Calculated properties

According to r2SCAN, Li<sub>2</sub>CdGeSe<sub>2</sub>Te<sub>2</sub> (Fmm2) (+2% biaxial strain in the (010) plane) has an energy relative to the unstrained structure of 4.121 meV per atom and a mean in-plane normal stress in the tension-positive convention of 1.168 GPa. According to HSE06, HfNb<sub>2</sub>N (P4/nmm) (+1% biaxial strain in the (001) plane) (remark: doubtful: the average over energy may be far from the value at the Fermi level itself, and can even change the other way) has an electronic density of states near the Fermi level (within about 0.2 eV) of 0.577 states/eV per atom. At the optB86b-vdW+SOC level, Mn<sub>2</sub>FeSn<sub>3</sub> (Cmmm) shows an electronic density of states near the Fermi level (within about 0.2 eV) of 0.504 states/eV per atom, a largest atomic spin magnetic moment of 2.178 μ_B and a largest single-atom μ<sub>orb</sub> (magnitude) of 0.061 μ_B. According to MACE-MPA-0 (machine-learned potential), Cs<sub>5</sub>CuO<sub>2</sub>Te (P4/mmm) (at 0.5 GPa) has a volume per atom of 37.9 Å³/atom.